Computed values

| Formula | Case | Functional | Remark | Result |
|---|---|---|---|---|
| 2×2 Al-adatom reconstruction of clean AlN(0001̄) | reaction AlCl3(g) → AlCl2* + Cl* (dissociative adsorption; AlCl2 goes to the N rest atom and Cl to the Al adatom) at an adatom and the nearest rest atom (bare Al and bare N), 1.00 nm² supercell | r2SCAN+rVV10 | - | zero-point correction to the activation barrier (from the adsorbed state) -0.02 eV; zero-point correction to the transition-state energy (relative to the separated reactants) 0.01 eV; zero-point correction to the adsorption energy before reaction 0.03 eV; zero-point correction to the reaction energy (from the separated reactants to the product) 0.03 eV |
| SiO₂(101) (α-cristobalite, 4.9 single silanols/nm²) | reaction O-Ta(NMe2)4* → O-TaH(NMe2)3* + MeN=CH2 (β-hydride elimination; following O-H* + Ta(NMe2)5 → O-Ta(NMe2)4* + HNMe2; the grafted Ta is bonded to one O of the surface), 1.63 nm² supercell | r2SCAN+rVV10 | the saddle may be that of another motion | zero-point correction to the activation barrier -0.14 eV |
| bare (101̄0)-oriented GaN substrate | etch step *NH2 + *NH → *N + NH3(g) (NH3 forming from NH2 and a neighbouring NH; once the site has reacted with 3 HBr), 0.99 nm² surface cell | r2SCAN+rVV10 | the initial surface may have a lower form | zero-point correction to the activation barrier -0.18 eV; zero-point correction to the reaction energy (to the separated products) -0.16 eV |
| RuAl(110) with 4.0 Cl per nm² on its terrace | etch step *RuCl2 + *Cl → RuCl3(g) (the Ru is an adatom, and takes Cl from the terrace), 1.00 nm² surface cell | r2SCAN+rVV10 | its electronic state is in doubt; r2SCAN+rVV10's magnetism here may be an artefact | zero-point correction to the activation barrier -0.02 eV |
| Ge(111), with one H on each top Ge atom | etch step (*Ge)3GeCl + HF(g) → (*Ge)2GeClF + *GeH (HF breaking the Ge-Ge back bond), 1.25 nm² cell | r2SCAN+rVV10 | - | zero-point correction to the activation barrier (from the adsorbed state) -0.14 eV; zero-point correction to the transition-state energy (relative to the separated reactants) -0.08 eV; zero-point correction to the adsorption energy before reaction 0.06 eV; zero-point correction to the reaction energy (from the separated reactants to the product) 0.01 eV |
| otherwise unpassivated Ge(001)-(2×1) | reaction H* + H* → H2(g) (recombinative desorption) at facing atoms of two dimer rows (Ge-H and Sn-H), 2.56 nm² surface cell | r2SCAN+rVV10 | - | zero-point correction to the activation barrier -0.11 eV; zero-point correction to the reaction energy (to the separated products) -0.10 eV |
| (100) face of β-ZrF₄ | ligand transfer F* + Ga(NMe2)3 → NMe2* + GaF(NMe2)2, which hands NMe2 to a top Zr atom (originally bonded to 6 F), 1.54 nm² surface cell | r2SCAN+rVV10 | - | zero-point correction to the activation barrier (from the adsorbed state) -0.02 eV; zero-point correction to the transition-state energy (relative to the separated reactants) 0.04 eV; zero-point correction to the adsorption energy before reaction 0.06 eV; zero-point correction to the reaction energy (from the separated reactants to the separated products) 0.01 eV |
| pristine Al(111) surface | reaction CCTBA → CO* + C11H10Co2O5* (dissociative adsorption), 1.10 nm² surface cell | r2SCAN+rVV10 | a more strongly bound state lies off this path | zero-point correction to the activation barrier (from the adsorbed state) -0.07 eV; zero-point correction to the adsorption energy before reaction 0.00 eV |
| (110) face of rutile TiO₂ without adsorbates | etch step *TiF + HF(g) → *TiF-F + H (on 1 O) (HF splitting its H-F bond; once the site has reacted with 1 HF), 1.15 nm² surface cell | r2SCAN+rVV10 | sensitive to the slab's thickness | zero-point correction to the activation barrier (from the adsorbed state) 0.00 eV; zero-point correction to the transition-state energy (relative to the separated reactants) 0.07 eV; zero-point correction to the adsorption energy before reaction 0.08 eV; zero-point correction to the reaction energy (from the separated reactants to the product) 0.11 eV |
| amorphous InGaZnO4 with 6.9 OH per nm² | reaction O-H* + Sn(iPr)(NMe2)3 → O-Sn(iPr)(NMe2)2* + HNMe2 (first ligand exchange), 1.16 nm² cell | r2SCAN+rVV10 | one patch of a glass that a learned potential made | zero-point correction to the activation barrier (from the adsorbed state) -0.09 eV; zero-point correction to the transition-state energy (relative to the separated reactants) -0.09 eV; zero-point correction to the adsorption energy before reaction 0.00 eV; zero-point correction to the reaction energy (from the separated reactants to the separated products) 0.01 eV |
| bare W(110) | reaction OH* → O* + H* (ligand's decomposition on a metal; following H2O → OH* + H), 1.13 nm² cell | r2SCAN+rVV10 | - | zero-point correction to the activation barrier -0.17 eV; zero-point correction to the reaction energy -0.10 eV |
| otherwise clean AlAs(110) surface | reaction CH3* + H* → CH4(g) (recombinative desorption) at two top atoms that face each other across a trough (Al-CH3 and As-H), 1.36 nm² supercell | r2SCAN+rVV10 | - | zero-point correction to the activation barrier -0.05 eV; zero-point correction to the reaction energy (to the separated products) 0.06 eV |
| H-covered diamond(001)-2×1 | reaction SiH3(g) + H* → SiH4(g) (abstraction by a radical) at a surface C atom, 1.01 nm² surface cell | r2SCAN+rVV10 | - | zero-point correction to the activation barrier (from the adsorbed state) -0.15 eV; zero-point correction to the transition-state energy (relative to the separated reactants) -0.12 eV; zero-point correction to the adsorption energy before reaction 0.03 eV; zero-point correction to the reaction energy (from the separated reactants to the separated products) -0.07 eV |
| InF₃ (011̄2) | ligand transfer F* + SiCl3(CH3) → Cl* + SiFCl2(CH3), which hands Cl to a top In atom (originally bonded to 6 F), 1.17 nm² surface cell | r2SCAN+rVV10 | - | zero-point correction to the activation barrier (from the adsorbed state) -0.01 eV; zero-point correction to the transition-state energy (relative to the separated reactants) 0.01 eV; zero-point correction to the adsorption energy before reaction 0.03 eV; zero-point correction to the reaction energy (from the separated reactants to the separated products) 0.01 eV |
| clean monoclinic HfO₂ (1̄11) surface | reaction H2S → SH* + H* (dissociative adsorption), 1.31 nm² supercell | r2SCAN+rVV10 | - | zero-point correction to the activation barrier (from the adsorbed state) -0.04 eV; zero-point correction to the transition-state energy (relative to the separated reactants) 0.03 eV; zero-point correction to the adsorption energy before reaction 0.07 eV; zero-point correction to the reaction energy (from the separated reactants to the product) 0.13 eV |
| (101̄0) face of beta-Si₃N₄ carrying 4.5 NH₂ and 4.5 NH groups per square nanometer | etch step (*N)2SiF2 + HF(g) + H2O(g) → (*N)SiF3 + *NH + H2O(g) (HF breaking the Si-N back bond, with H2O as the proton's relay; once the site has reacted with 1 HF), 1.32 nm² surface cell | r2SCAN+rVV10 | - | zero-point correction to the activation barrier (from the adsorbed state) -0.02 eV; zero-point correction to the transition-state energy (relative to the separated reactants) 0.16 eV; zero-point correction to the co-adsorption energy of both molecules before reaction 0.18 eV; zero-point correction to the reaction energy (from the separated reactants to the separated products) 0.12 eV |
| hydroxylated In₂O₃ (bixbyite) (111), 3.4 bridging OH/nm^2 | reaction O-H* + O-InMe(dmp)* → (O)2In(dmp)* + CH4 (later ligand exchange; following O-H* + InMe2(dmp) → O-InMe(dmp)* + CH4; the grafted In is bonded to one O and one OH of the surface; dmp = 3-dimethylaminopropyl), 1.78 nm² surface cell | r2SCAN+rVV10 | - | zero-point correction to the activation barrier -0.05 eV |
| La₂O₃ (0001) (hexagonal, hydroxylated, 10.0 OH/nm²) | reaction O-La(iPrCp)2* + H2O → O-La(iPrCp)(OH)* + iPrCpH (co-reactant's ligand exchange; following O-H* + La(iPrCp)3 → O-La(iPrCp)2* + iPrCpH; the grafted La is bonded to one O and two OH of the surface), 1.20 nm² surface cell | r2SCAN+rVV10 | - | zero-point correction to the activation barrier (from the adsorbed state) -0.13 eV; zero-point correction to the transition-state energy (relative to the separated reactants) -0.04 eV; zero-point correction to the adsorption energy before reaction 0.09 eV; zero-point correction to the reaction energy (from the separated reactants to the separated products) 0.07 eV |
| bare Cu(111) | reaction AlMe2(OiPr) → AlMe(OiPr)* + Me* (dissociative adsorption), 0.88 nm² cell | r2SCAN+rVV10 | - | zero-point correction to the activation barrier (from the adsorbed state) -0.02 eV; zero-point correction to the transition-state energy (relative to the separated reactants) -0.04 eV; zero-point correction to the adsorption energy before reaction -0.01 eV; zero-point correction to the reaction energy (from the separated reactants to the product) -0.03 eV |
| H-covered 4H-SiC(0001) with bilayer steps | reaction AlCH3(g) + H* → AlH(CH3)* (insertion in a surface bond) at a surface C atom at a step's edge, 2.62 nm² cell | r2SCAN+rVV10 | - | zero-point correction to the activation barrier (from the adsorbed state) -0.13 eV; zero-point correction to the transition-state energy (relative to the separated reactants) -0.11 eV; zero-point correction to the adsorption energy before reaction 0.03 eV; zero-point correction to the reaction energy (from the separated reactants to the product) 0.00 eV |
| dimerized silicon (100)-(2×1) with one Si–H bond per dimer atom | reaction Si-H* + GaEt3 → Si-Et* + GaHEt2 (ligand's swap with surface hydrogen), 1.18 nm² supercell | r2SCAN+rVV10 | - | zero-point correction to the activation barrier (from the adsorbed state) 0.02 eV; zero-point correction to the transition-state energy (relative to the separated reactants) 0.03 eV; zero-point correction to the adsorption energy before reaction 0.01 eV; zero-point correction to the reaction energy (from the separated reactants to the separated products) 0.00 eV |
| GaAs(100)-(2×2), ending in As dimers with one H each | etch step *Ga + *AsH + HF(g) + HF(g) → *Ga-F + *AsH-H + HF(g) (HF splitting its H-F bond over Ga and AsH, with a second HF as the proton's relay), 1.28 nm² surface cell | r2SCAN+rVV10 | - | zero-point correction to the activation barrier (from the adsorbed state) -0.11 eV; zero-point correction to the transition-state energy (relative to the separated reactants) 0.01 eV; zero-point correction to the co-adsorption energy of both molecules before reaction 0.12 eV; zero-point correction to the reaction energy (from the separated reactants to the separated products) -0.02 eV |
| clean GaAs(110) surface | reaction AsH3(g) → AsH2* + H* (dissociative adsorption; AsH2 goes to the Ga atom and H to the P atom) at two bonded surface atoms (bare Ga and bare P), 1.35 nm² surface cell | r2SCAN+rVV10 | the saddle may be that of another motion | zero-point correction to the activation barrier (from an intermediate) 0.00 eV; zero-point correction to the transition-state energy (relative to the separated reactants) 0.06 eV |
| hydroxylated rutile SnO2(110), with 4.7 terminal OH and 4.7 bridging OH per nm² | reaction O-Sn(OMe)3* + H2O → O-Sn(OH)(OMe)2* + MeOH (co-reactant's ligand exchange; following O-H* + Sn(OMe)4 → O-Sn(OMe)3* + MeOH; the grafted Sn is bonded to one O and one OH of the surface), 1.29 nm² cell | r2SCAN+rVV10 | sensitive to the slab's thickness; the starting surface has a lower form | zero-point correction to the activation barrier (from the adsorbed state) -0.12 eV; zero-point correction to the transition-state energy (relative to the separated reactants) 0.01 eV; zero-point correction to the adsorption energy before reaction 0.13 eV; zero-point correction to the reaction energy (from the separated reactants to the separated products) 0.04 eV |